Simulation summary

Q: What does r²SCAN give for a (0001)-oriented surface of Mg1 Sb4 Te7 (P-3m1)?
A: The specific surface energy is 0.04 J/m².

Q: What does r²SCAN give for the (001) surface of ScTi4N5 (I4/m)?
A: The specific surface energy is 1.44 J/m².

Task: estimate the r²SCAN result for a (210)-oriented surface of Fe1 Hf5 Sb2 (I4/mcm).
Answer: specific surface energy 1.50 J/m²

Task: estimate the r²SCAN result for a (20-1)-oriented surface of Bi8 Lu7 O32 Rh1 (C2) (remark: may be polar).
Answer: specific surface energy 1.01 J/m²

Q: What does r2SCAN+rVV10 give for a (011)-oriented surface of Bi4 Hg3 Sb2 (P-1)?
A: The specific surface energy is 0.44 J/m².

Q: What does r²SCAN give for a (201)-oriented surface of ordered Cu2Te2.5Se0.5 (Pmmn)?
A: The specific surface energy is 0.27 J/m².

Task: estimate the r²SCAN result for a (10-10)-oriented surface of Ag2 Al3 Pr1 (P6/mmm).
Answer: specific surface energy 1.10 J/m²

Task: estimate the r²SCAN result for a (10-1)-oriented surface of Ge2 Os1 (C2/m).
Answer: specific surface energy 1.24 J/m²

Q: What does r²SCAN give for the (12-32) surface of CaCu3MnRu3O12 (R-3)?
A: The specific surface energy is 1.50 J/m².

Q: What does r²SCAN give for a (01-1)-oriented surface of Co1 Mo11 Si24 (P1) (remark: may be polar)?
A: The specific surface energy is 1.81 J/m².

Q: What does r²SCAN give for a (301)-oriented surface of Pt8 Re1 (I4/mmm)?
A: The specific surface energy is 1.77 J/m².

Q: What does r²SCAN give for a (221)-oriented surface of Al1 As1 Ga2 Te3 (Cm)?
A: The specific surface energy is 0.46 J/m².